First-principles data

BaInNb₂O₆ in Fm3̄m; r2SCAN; ΔH_f: -2.67 eV atom⁻¹
RbAg2Au3 in P6/mmm; r2SCAN; ΔH_f: -0.16 eV atom⁻¹
Te₃O₈ in C2; HSE06; ΔH_f: -0.83 eV atom⁻¹
Cd₃ZnSe₄ in P4̄3m; HSEsol; ΔH_f: -0.75 eV atom⁻¹
Cu₂Ti₃O₈ in C2/m; r2SCAN+U; ΔH_f: -2.45 eV atom⁻¹
WBeC₂ in I4̄2d; r2SCAN; ΔH_f: 0.49 eV atom⁻¹
cubic perovskite BaZrO₃; PBEsol; ΔH_f: -3.38 eV atom⁻¹; vs expt.: formation enthalpy -423.2 kcal/mol, or -3.67 eV/atom (298 K)
RuSe in P6₃/mmc; r2SCAN; ΔH_f: -0.02 eV atom⁻¹
Sc₃TiRh₄SbTe₃ in P4̄3m; r2SCAN; ΔH_f: -1.12 eV atom⁻¹
InBi₉Sb₂ in P3̄m1; r2SCAN+rVV10; ΔH_f: 0.04 eV atom⁻¹
Cu₂TaNbO₆ in C2/m; r2SCAN+U; ΔH_f: -2.31 eV atom⁻¹
Cu₆Mn₂S₅ in Cc; r2SCAN; ΔH_f: -0.48 eV atom⁻¹
Al₃Zr₁₀N₁₆ in R3̄m; r2SCAN; ΔH_f: -1.64 eV atom⁻¹
Sc4SnSb3 in Pm-3m; r2SCAN+rVV10; ΔH_f: -0.96 eV atom⁻¹
Pb3O4 in P42/mbc; r2SCAN; ΔH_f: -1.16 eV atom⁻¹; vs expt.: formation enthalpy -734.7 kJ/mol (tetragonal, 298 K)
CsGe₈H in P2/m; r2SCAN; ΔH_f: -0.07 eV atom⁻¹